Calculated properties

Compound  Case  Theory  Density of states within about 0.4 eV of the Fermi level [states/eV per atom]
cubic Laves phase CaPt₂  gold incorporated on the platinum sublattice, doped with 25% gold  PW91  0.520